Simulation summary

formula	space group	system	method	remark	result
CdSb-type ZnAs	-	H_i defect	hybrid DFT (HSE06)	-	E(−1/+1) - E_VBM 0.63 eV; E_CBM - E(−1/+1) 0.28 eV
I4/mmm HfH2(112) on P43212 Y2Ge2O7(001)	-	-	r²SCAN+rVV10 with HSE06 band edges	this method failed a lab check: a barrier's change between two metals on one substrate	electron Schottky barrier 0.79 eV; hole Schottky barrier 5.05 eV
Mn2SnS6	C2/m	-	r²SCAN+rVV10	-	Curie–Weiss temperature 229 K; velocity of the slowest spin waves 1.2 km/s
rhombohedral LaAlO3	-	Si_Al-H_i complex	hybrid DFT (HSE06)	-	pair binding energy (n-type limit, EF = Ec, > 0 is attractive) 0.23 eV
CdSnGeAsP	P1	-	DFT (r2SCAN)	-	root-mean-square displacement of Cd along one axis at 298 K 0.148 Å; root-mean-square displacement of Sn along one axis at 298 K 0.105 Å; root-mean-square displacement of Ge along one axis at 298 K 0.103 Å; root-mean-square displacement of As along one axis at 298 K 0.102 Å; root-mean-square displacement of P along one axis at 298 K 0.101 Å
amorphous Ge–Sb–S (31 at.% Ge, 29 at.% Sb and 40 at.% S)	-	-	r²SCAN with HSE06's shift	a learned potential made the glass; this method failed a lab check: Tauc gap, between like materials	theoretical Tauc bandgap Eg 0.743 eV
HfFeRhIn	F-43m	-	DFT (r2SCAN)	-	nearest-neighbour Rh–In distance 2.78 Å
BaSiN2	Cmce	Ba_i defect	r²SCAN with HSE06 band edges	further charges may be stable	E(+1/+2) - E_VBM 2.63 eV; E_CBM - E(+1/+2) 1.49 eV; E(0/+1) - E_VBM 3.10 eV; E_CBM - E(0/+1) 1.02 eV